First-principles data

We ran rev-vdW-DF2//r2SCAN+rVV10 on the reaction F* + HfCl4 → Cl* + HfFCl3 at a full inhibitor layer of aniline (bound by aniline → aniline*; 3.3 per nm²) on non-crystalline HfO2 with an areal fluorine density of 6.7 atoms nm⁻² (1.19 nm² cell) (remark: not checked against measurements; one patch of a glass that a learned potential made; the slab has a lower form) and found that its reaction energy (from the separated reactants to the adsorbed products) is -0.44 eV and its reaction energy (from the separated reactants to the separated products) is 0.01 eV.